DFT results

PtSnTiS$_6$ (space group R3), sheet, 2L; mTASK (remark: doubtful: the cells may differ in a second way, such as a distortion that only some of them made, so their differences needn't come from the stated change); E$_{vac}$ − E$_{CBM}$: 5.1 eV
(110) MnW$_2$Ti surface (space group F-43m), 4.3 Å thick layer; optB86b-vdW; calculated E$_{gap}$: 0.0 eV
Zn$_3$SeTe$_2$ (space group P6$_3$mc); r²SCAN; E$_{form}$: -0.6 eV/atom
PdPt$_6$Mg (space group Fm-3m), magnesium-site lithium, 1/4 substitution; r2SCAN+SOC; average DOS within approximately ±0.4 eV of the Fermi level: 0.940 states/eV per atom
SnFe$_3$Ge, (10-11) film, film thickness ~8 Å, plane indexed on the ordered lattice, Ru replacing the outermost Fe atoms; r²SCAN; average DOS within approximately ±0.2 eV of the Fermi level: 0.531 states/eV per atom; spin polarization around the Fermi energy: -9.84 %; maximum site-projected spin moment: 2.510 μB
ScNi, (110) film, about 9 Å thick, with Cu for the outermost Ni; BEEF-vdW; work function: 3.6 eV
alpha′-InAg$_3$, indium-site titanium, 1/8 substitution; r²SCAN; energy of substitution: 0.7 eV
Ti$_2$HfSe$_6$ (space group P-31m); LDA; calculated E$_{gap}$: 0.0 eV